DFT results

baddeleyite-type hafnium oxide, Sn(Hf)-V(O), on the O site with 3 Hf neighbours at a mean 2.08 Å, net spin 1 μB at charge +1 and 0 μB at charge 0; HISS + one-dimensional multiphonon theory with HSE06 coupling (remark: one charge is never the lowest (negative U); the host also self-traps holes; such values missed their lab check badly, and real capture can be far faster); direct multiphonon capture cross-section at 300 K (hole capture at charge 0) 3.2e-23 cm²